LiAuCu (Imma) was studied in PET-MAD-S 1.6 (machine-learned potential), where its polycrystalline shear modulus in the Voigt-Reuss-Hill approximation equals 40.07 GPa, its Young's modulus (Voigt–Reuss–Hill average) equals 102.7 GPa, its Poisson's ratio from the Hill-averaged bulk and shear moduli equals 0.281, its aggregate compressional wave velocity VP equals 3.759 km/s, its transverse wave speed cT in a polycrystalline solid equals 2.074 km/s and its ΘD (elastic) equals 273.7 K.
Within PET-OMat-S (machine-learned potential), RuCo₂PtSi₈ (R3m) is found to have a polycrystalline shear modulus in the Voigt-Reuss-Hill approximation of 44.45 GPa, a Young's modulus (Voigt–Reuss–Hill average) of 121.4 GPa, a C11 of 203.6 GPa, a C12 of 105.9 GPa, a C13 of 131.2 GPa and a C33 of 212.6 GPa.